Computed values

GGA-PBEsol run on Sc6InAlN8 [P-42m] finished: mean electron mass = 0.38 electron masses